Calculations on a fluorine–sulfur defect pair (F_O–S_O) in monoclinic HfO2 (P21/c) (charge 0, spin 1/2, on the O site with 3 Hf at a mean 2.08 Å and the O site with 3 Hf at a mean 2.08 Å, about C1 symmetry, nucleus: Hf with 6 O at 2.03 to 2.32 Å and 1 S at 2.40 Å, 4.45 Å from the atom with the most spin) with DD-PBE0 on HSE06 geometries (remark: hardly checked against measurements for such a metal; this charge is never the stable one; the orbital term is left out, and may be large; the isotropic part lacks core polarization) yield a ¹⁷⁷Hf isotropic hyperfine parameter a_iso of 10.9 MHz and a ¹⁷⁷Hf anisotropic hyperfine parameter b (A∥ = a + 2b) of 0.50 MHz.